Computed values

Crystal & System & Theory & Remark & E$_b$(F) referenced to F interstitial 7.0 Å inside a-InGaZnO$_4$, bound > 0, E$_F$ = E$_C$ of a-InGaZnO$_4$ [eV] \\
\hline
an O vacancy with added F near the interface of amorphous SiO2 on amorphous InGaZnO4 (model 2) & 6.6 Å into the amorphous InGaZnO4 from interface 1 & r2SCAN meta-GGA & one site in one model; not checked against measurements & 2.62 \\